crystal	symmetry	system	functional	remark	ionisation energy [eV]
chromium(III) oxychloride	-	substitutional N on the O site in a sheet, x_N = 25%	LAK	doubtful	6.85
(001)-oriented monoclinic AlKS$_2$ surface	C2/c, no. 15	5.1 Å slab	r2SCAN	doubtful: the cells may differ in a second way, such as a distortion that only some of them made, so their differences needn't come from the stated change	5.22
(100)-oriented monoclinic thallium hexafluoroantimonate surface	C2/m, no. 12	7.6 Å slab	HSE06	-	9.50
(100)-oriented orthorhombic Zn$_4$CdS$_3$Te$_2$ surface	Imm2, no. 44	8.1 Å slab	PBEsol	-	5.28
monoclinic Sn$_2$GeS$_2$Se$_4$	C2/m, no. 12	nanosheet, 2-layer stack	r2SCAN+D3(BJ)-ATM	-	6.23
(11$\bar{2}$0)-oriented trigonal Ga$_2$In$_2$AsSb$_3$ surface	P3m1, no. 156	6.6 Å slab	r2SCAN+D3(BJ)	-	5.14
GaRhSe$_3$	-	neutral Ga vacancy defect in a sheet, 20-atom simulation cell	r2SCAN	-	5.71
trigonal IrSF	P3m1, no. 156	nanosheet, 4-layer stack	HSE06+D3(BJ)	doubtful	4.15
(010)-oriented monoclinic HgMg$_2$Se$_3$ surface	Cc, no. 9	6.4 Å slab	LDA	-	6.06
(100)-oriented monoclinic Zn$_2$Hg$_3$Te$_5$ surface	C2, no. 5	10.0 Å slab	vdW-DF3-opt2	-	5.41
(11$\bar{2}$0)-oriented rhombohedral KNCO surface	R3m, no. 160	6.2 Å slab	HSE06	-	6.34
GaMoO4F	P4/nmm	(100) surface, 10.2 Å film	HSE06	-	9.09
(001)-oriented monoclinic TaBa$_2$Li$_3$N$_4$ surface	C2/c, no. 15	4.8 Å slab	r2SCAN	-	2.38
(010)-oriented orthorhombic Bi$_2$HgCaBa surface	Cmc2$_1$, no. 36	9.3 Å slab	r2SCAN	-	2.35
(001)-oriented orthorhombic PbSr$_2$ surface	Pnma, no. 62	5.0 Å slab	r2SCAN+SOC	-	2.21
(001)-oriented monoclinic Pb$_3$S$_2$Br$_2$ surface	C2/m, no. 12	7.6 Å slab	PBEsol	-	5.45
(11$\bar{2}$0)-oriented trigonal Cd$_3$S$_2$Te surface	P3m1, no. 156	8.5 Å slab	PBEsol	-	5.60
(11$\bar{2}$0)-oriented trigonal Ni$_2$SrF$_6$ surface	P$\bar{3}$1m, no. 162	10.4 Å slab	r2SCAN	-	6.56
LuTeH	P-6m2	(11-20) surface, 7.7 Å film	r2SCAN	-	5.18
(100)-oriented orthorhombic Na$_2$KP surface	Pmmn, no. 59	4.9 Å slab	r2SCAN	-	2.52
(010)-oriented monoclinic PdCsTe surface	C2/m, no. 12	6.9 Å slab	LDA	-	3.50
(001)-oriented aragonite calcium carbonate surface	Pnma, no. 62	4.0 Å slab	MS-PBEl	-	5.40
(11$\bar{2}$0)-oriented rhombohedral TiSrSb$_2$ surface	R$\bar{3}$m, no. 166	4.1 Å slab	WC	-	3.99
(10$\bar{1}$0)-oriented trigonal Zn$_2$CdSe$_3$ surface	P31m, no. 157	6.1 Å slab	r2SCAN+D3(BJ)-ATM	-	5.98
(110)-oriented orthorhombic Sr$_2$GeN$_2$ surface	Cmce, no. 64	9.7 Å slab	HSE06	-	2.94
FeLiCs$_2$Cl$_6$	-	(110)-cut slab, thickness ~14 Å, F replacing the outermost Cl atoms	LDA	-	5.99
(001)-oriented monoclinic BaAs$_2$P surface	C2/m, no. 12	13.5 Å slab	HSE06	-	4.12
(100)-oriented tetragonal GaZn$_2$AgO$_4$ surface	I$\bar{4}$2m, no. 121	7.2 Å slab	r2SCAN	-	6.96
(100)-oriented tetragonal Nb$_2$TaO$_6$ surface	P4$_2$/mnm, no. 136	9.8 Å slab	HSE06	-	5.66
Ca2CoTeO6	P21/c	(010) surface, 5.6 Å film	HSE06	-	5.89
orthorhombic C$_2$N$_2$H$_5$Cl	Cmc2$_1$, no. 36	nanosheet, 2-layer stack	HISS	doubtful	8.90
(010)-oriented monoclinic YbH$_2$O$_2$Cl surface	P2$_1$/m, no. 11	7.0 Å slab	HSE06	4f levels left out	8.13